Calculated properties

Oxygen at an interstitial site next to oxygen at an interstitial site in β-trisilicon tetranitride (space group #176) (net spin moment: 0 μB for charge 0, 1 μB for charge -1, metastable defect configuration for charge -1) was studied in HSE06 + one-dimensional multiphonon theory (remark: a lower electronic state was found; near or past the s-wave limit, so it only shows fast capture; depends on where the coupling is taken; such values missed their lab check badly, and real capture can be far faster), where its direct multiphonon capture cross-section at 300 K (hole capture at charge -1) equals 1.8e-14 cm², its direct multiphonon capture cross-section at 150 K (hole capture at charge -1) equals 2.4e-14 cm², its direct multiphonon capture cross-section at 450 K (hole capture at charge -1) equals 1.9e-14 cm², its direct multiphonon capture coefficient at 300 K (hole capture at charge -1) equals 2.1e-07 cm³/s and its activation energy of the capture cross-section near 300 K (hole capture at charge -1) equals 0.00 eV.
Within HSE06 + one-dimensional multiphonon theory, a magnesium-on-gallium substitution next to a lithium-on-gallium substitution in hexagonal gallium mononitride (total magnetic moment 2 μB for q = +1 and 1 μB for q = 0) (remark: the same atoms are lower as another defect; other routes probably dominate; such values missed their lab check badly, and real capture can be far faster) is found to have a direct multiphonon capture cross-section at 300 K (electron capture at charge +1) of 1.5e-22 cm², a direct multiphonon capture cross-section at 150 K (electron capture at charge +1) of 1.8e-23 cm², a direct multiphonon capture cross-section at 450 K (electron capture at charge +1) of 1.4e-21 cm², a direct multiphonon capture coefficient at 300 K (electron capture at charge +1) of 3.9e-15 cm³/s and an activation energy of the capture cross-section near 300 K (electron capture at charge +1) of 0.13 eV.
Within HISS + one-dimensional multiphonon theory with HSE06 coupling, tantalum at an interstitial site in alpha-aluminum(III) oxide (net spin moment: 2 μB for charge -1, 1 μB for charge -2, metastable defect configuration for charge -2) (remark: one charge is never the lowest (negative U); the spin is unsure; other routes probably dominate; such values missed their lab check badly, and real capture can be far faster) is found to have a direct multiphonon capture cross-section at 300 K (electron capture at charge -1) of 1.7e-19 cm².
Within HSE06 + one-dimensional multiphonon theory, a magnesium-on-titanium substitution in anatase (titanium(IV) oxide) (total magnetic moment 1 μB for q = +1 and 0 μB for q = 0) (remark: the same atoms are lower as another defect; other routes probably dominate; such values missed their lab check badly, and real capture can be far faster) is found to have a direct multiphonon capture cross-section at 300 K (electron capture at charge +1) of 4.8e-22 cm², a direct multiphonon capture cross-section at 150 K (electron capture at charge +1) of 1.9e-22 cm², a direct multiphonon capture cross-section at 450 K (electron capture at charge +1) of 1.4e-21 cm², a direct multiphonon capture coefficient at 300 K (electron capture at charge +1) of 6.1e-15 cm³/s and an activation energy of the capture cross-section near 300 K (electron capture at charge +1) of 0.06 eV.
Within r²SCAN + one-dimensional multiphonon theory with HSE06 coupling, fluorine at an interstitial site next to a silicon-site vacancy in 4H-carborundum (space group #186) (at the k site of Si, total magnetic moment 2 μ_B for q = -1 and 1 μ_B for q = -2) (remark: the spin is unsure; the carrier changes its orbital on the way; from an extrapolated curve; such values missed their lab check badly, and real capture can be far faster) is found to have a direct multiphonon capture cross-section at 300 K (electron capture at charge -1) of 3.7e-18 cm².
An aluminum-site vacancy next to a carbon-on-nitrogen substitution in wurtzite aluminium nitride (net spin moment: 0 μB for charge 0, 1 μB for charge -1, metastable defect configuration for charge -1) was studied in HSE06 + one-dimensional multiphonon theory (remark: it has rearranged away from the named sites; one charge is never the lowest (negative U); the same atoms are lower as another defect; depends on where the coupling is taken; such values missed their lab check badly, and real capture can be far faster), where its direct multiphonon capture cross-section at 300 K (electron capture at charge 0) equals 4.3e-16 cm², its direct multiphonon capture cross-section at 150 K (electron capture at charge 0) equals 5.3e-16 cm², its direct multiphonon capture cross-section at 450 K (electron capture at charge 0) equals 4.4e-16 cm², its direct multiphonon capture coefficient at 300 K (electron capture at charge 0) equals 9.1e-09 cm³/s and its activation energy of the capture cross-section near 300 K (electron capture at charge 0) equals 0.00 eV.
Sodium at an interstitial site next to a carbon substitutional in diamond cubic elemental silicon (total magnetic moment 1 μB for q = 0 and 0 μB for q = -1) was studied in HISS + one-dimensional multiphonon theory with HSE06 coupling (remark: one charge is never the lowest (negative U); the pair isn't bound at some charges; such values missed their lab check badly, and real capture can be far faster), where its direct multiphonon capture cross-section at 300 K (electron capture at charge 0) equals 4.7e-15 cm².
Within DD-r²SCAN + one-dimensional multiphonon theory with HSE06 coupling, vanadium (V, which isn't a vacancy) on Sn's site in rutile SnO2 (space group P42/mnm) (net spin 0 μB at charge +1 and 1 μB at charge 0) (remark: other routes probably dominate; such values missed their lab check badly, and real capture can be far faster) is found to have a direct multiphonon capture cross-section at 300 K (hole capture at charge 0) of 1.6e-18 cm².
A vacancy of As next to interstitial H in zinc-blende GaAs (space group F-43m) (net spin 1 μB at charge +1 and 0 μB at charge 0) was studied in HSE06 + one-dimensional multiphonon theory (remark: one charge is never the lowest (negative U); one vibration describes it poorly; from an extrapolated curve; such values missed their lab check badly, and real capture can be far faster), where its direct multiphonon capture cross-section at 300 K (hole capture at charge 0) equals 5.9e-16 cm², its direct multiphonon capture cross-section at 150 K (hole capture at charge 0) equals 3.1e-17 cm², its direct multiphonon capture cross-section at 450 K (hole capture at charge 0) equals 1.4e-15 cm², its direct multiphonon capture coefficient at 300 K (hole capture at charge 0) equals 9.1e-09 cm³/s and its activation energy of the capture cross-section near 300 K (hole capture at charge 0) equals 0.07 eV.
Within DD-r²SCAN + one-dimensional multiphonon theory with HSE06 coupling, a hafnium-site vacancy next to a tungsten-on-hafnium substitution in monoclinic hafnium(IV) oxide (space group #14) (total magnetic moment 2 μB for q = +2 and 1 μB for q = +1) (remark: the same atoms are lower as another defect; the pair isn't bound at some charges; the host also self-traps holes; such values missed their lab check badly, and real capture can be far faster) is found to have a direct multiphonon capture cross-section at 300 K (hole capture at charge +1) of 1.8e-17 cm².